Calculated properties

With DFT-r2SCAN, we obtain for Hf$_{9}$Mo$_{4}$Ge (P6$_{3}$/mmc) a volume of 20.1 Å³ per atom.

With DFT-PBE, we obtain for LaBeSi (P$\bar{6}$m2) a volume of 20.2 Å³ per atom.

Calculations on Gd$_{4}$N$_{2}$Se$_{2}$S (C2/m) with r2SCAN+rVV10 yield a volume of 22.6 Å³ per atom.

With DFT-r2SCAN, we obtain for Ba$_{2}$TaMoO$_{6}$ (R$\bar{3}$m) a net moment of 0.00 μB per atom.

With DFT-r2SCAN, we obtain for Hf$_{3}$Ta$_{2}$Ge$_{3}$C (I$\bar{4}$2m) a net moment of 0.00 μB per atom.

With r2SCAN+D4, we obtain for Hg$_{2}$BrCl (I4mm) an energy of formation of -0.62 eV per atom.

Calculations on NaFe$_{2}$F$_{6}$ (P312) with r2SCAN+U yield a computed band gap of 0.95 eV.

Calculations on V$_{2}$MoRuP$_{4}$ (Fmm2) with DFT-r2SCAN yield a density of 6.43 g/cm³, a cohesive energy of 5.07 eV/atom and a states at Fermi level of 0.543 per eV per atom.